According to r2SCAN+rVV10, a surface Co atom (bonded to 7 Si, and to Hf of the adsorbate; 0.5 Å below the adsorbate-free surface's top heavy atom) beside intact adsorbed HfI4 on uncovered (111) face of CoSi2 with a terminal silicon–cobalt–silicon trilayer (surface concentration Γ = 0.91 nm⁻²) (remark: at best metastable, as a reacted form is lower) has a distance from Co to its nearest bonded Si neighbour of 2.21 angstrom, a largest bond length d(Co–Si) of 2.44 angstrom and a substrate–adsorbate bond distance d(Co–Hf) of 2.54 angstrom.

At the HSE level, Ta at the Ga position (Ta_Ga) in ZB gallium(III) arsenide (charge +1, spin 1/2, about D2d symmetry, nucleus: Ga with 4 As at 2.45 Å, 8.02 Å from the atom with the most spin, mean of 8 alike) (remark: the isotropic part lacks core polarization) shows a principal value of A(⁶⁹Ga) closest to zero of 3.95 MHz, a middle principal value of A(⁶⁹Ga) by magnitude of 4.00 MHz and a largest-magnitude principal value of the ⁶⁹Ga hyperfine tensor of 4.61 MHz.

At the r²SCAN level, an O–Sc defect pair (O_i–Sc_Si) in 4H-silicon carbide (4H polytype, charge 0, Cs symmetry, local vibrational mode: the 2nd highest of 2, mostly of atoms other than the defect's O) (remark: may lie within the host's longitudinal optical band) shows a harmonic vibrational frequency of 987 cm-1.

According to GGA-PBEsol, Li and Ti co-doped wurtzite GaN (8.33% and 16.7% of cation sites, respectively) (σ = 0, Ga36Ti8Li4N48 SQS (one configuration), homogeneous P reversal, wurtzite → h-BN-like → inverted wurtzite) (remark: not checked against measurements) has a ferroelectric switching energy barrier of 264.5 meV per formula unit, an energy of the polarization-reversed state with respect to the starting state, for a fixed dopant arrangement of -2.4 meV per formula unit and a spontaneous polarisation along c, taken as half the switched charge of 131.0 μC/cm2.

At the r2SCAN-D4//ωB97X-D3(BJ) level, gaseous B(iPr)3 (name: triisopropylborane) (remark: this method's mean absolute error is over its lab check's limit) shows a vertical ionization potential of 8.85 eV.

According to binary-encounter-Bethe (BEB) theory on G0W0 levels//ωB97X-D3(BJ), gaseous C3F6 (name: hexafluoropropene) (remark: not checked against measurements) has a σ_ion (total, electron impact, 100 eV) of 11.3 Å², a σ_ion (total, electron impact, 200 eV) of 10.5 Å², a σ_ion (total, electron impact, 500 eV) of 6.99 Å² and a σ_ion (total, electron impact, 1000 eV) of 4.47 Å².

According to GGA-PBEsol, Zr impurity at the Sigma 11 (113) symmetric tilt boundary about [1-10] in fcc Rh (0.84 nm² per solute atom) (remark: only its sign in r2SCAN was checked against measurements) has a change in Griffith work of interfacial separation per solute atom (Rice-Wang, negative if embrittling), solute at the energetically preferred site on either fracture surface of -0.26 eV.

According to HSE, W on Al's site in wurtzite AlN in P63mc (charge -1, spin 2, about Cs symmetry, nucleus: Al with 4 N at 1.85 to 1.91 Å, 2.92 Å from the atom with the most spin, mean of 2 alike) (remark: sensitive to the k-mesh) has a ²⁷Al nuclear quadrupole coupling constant (NQCC) of -3.97 MHz, an asymmetry parameter η of 0.28, a spin-up minus spin-down electron count in the atom's Voronoi cell of 0.103 electrons, a s-projected spin magnetization within the atom's PAW sphere of 0.002 electrons, a spin-up minus spin-down p occupation in the atom's PAW sphere of 0.012 electrons and a N_d↑ − N_d↓ in the atom's PAW sphere of 0.015 electrons.

At the r²SCAN level, Hf on La's site next to Hf on La's site in hexagonal La2O3 in P-3m1 (in its lowest form at each charge) (remark: depends on the cell's size; not checked against measurements) shows a lowest eigenvalue of the elastic dipole tensor in charge state +2, with the Fermi level at the VBM (positive for lattice expansion) of -16.3 eV, a second-largest principal value of the elastic dipole tensor P_ij at q = +2 with the Fermi level at the valence band edge (positive sign for expansion) of -14.2 eV and a largest eigenvalue of the defect force-dipole tensor at charge +2, with the Fermi level at the valence band edge (positive when the defect expands the lattice) of 2.6 eV.

According to r²SCAN, a Ga atom (bonded to 4 O; 3.63 Å from the defect) at an O vacancy (charge +2; the missing O was bonded to 1 In, 1 Ga and 1 Zn; nearest metals In at 2.1 Å, Ga at 2.1 Å, Zn at 2.4 Å, In at 3.2 Å and Ga at 3.3 Å) in amorphous indium gallium zinc oxide with an atomic ratio of In:Ga:Zn = 3:1:1 (remark: such values missed their lab check; a learned potential made the glass) has a ⁷¹Ga C_Q of 16.7 MHz and an electric field gradient asymmetry parameter of 0.45.

At the GGA-PBEsol level, P21/c HfO2 with 6.25% of the cations replaced by Ba and 12.5% by Ta (σ = 0, single SQS configuration, Hf26Ta4Ba2O64) shows an ε_r^S (static, mean) of 20.8, a smallest principal component of the clamped static dielectric tensor of 16.7, an intermediate principal static κ at fixed strain of 22.3 and a largest principal static dielectric constant at fixed strain of 23.5.

According to r2SCAN with half a core hole, an O atom (of a hydroxyl; neighbours Ga at 1.88 Å (which has 4 O), Zn at 1.99 Å (4 O); H at 0.989 Å; 0.99 Å from the defect) at interstitial H (charge +1; as a hydroxyl; nearest metals Ga at 2.4 Å, Zn at 2.4 Å, Zn at 2.4 Å, Zn at 2.7 Å and Zn at 2.9 Å) in amorphous oxide of Ga and Zn in the atomic ratio 1:2 (remark: such values missed their lab check; a learned potential made the glass; includes a lasting rearrangement of the glass) has a chemical shift of the O K absorption edge onset vs. the same atom with the defect absent of 1.96 eV and a shift in the center of gravity of the O K-edge absorption relative to the same atom without the defect of 1.39 eV.